Calculated properties

r2SCAN+SOC gives a substitutional Ta impurity in fcc Sc (1 in 27) a density of states within about 0.4 eV of the Fermi level of 1.639 states/eV per atom. DFT (PBE) predicts that the (100) face of Ni2GaAs (nickel gallium arsenide) [#31] (5.2 Å film) has a work function of 4.7 eV. TPSS gives the (11-20) face of PbSnSeTe [#160] (8.8 Å film) an ionization energy of 4.5 eV. HSE06 hybrid DFT gives the (11-20) face of Al3As2Sb [#156] (10.3 Å film) a calculated band gap of 1.2 eV. vdW-DF-cx gives an As-for-S substitution (next to 3 Ta) in WTaS4 (tungsten tantalum sulfide) [#187] (1 in 16) a density of states within about 0.4 eV of the Fermi level of 0.365 states/eV per atom. PBE+D3(BJ) gives an In-for-Ag substitution in Ag-Li-Al-Sn compound AgLi5AlSn [#160] (1 in 4) (remark: doubtful: it includes the strain energy of another functional's geometry) a substitution energy of -0.1 eV. DFT (PBE) gives ZrFePdSi2 (zirconium iron palladium silicide) [#119] a density of states within about 0.4 eV of the Fermi level of 0.616 states/eV per atom. DFT (PBE) predicts that the (11-20) face of GaAlAsSb [#160] (4.2 Å film) has an ionization energy of 5.2 eV.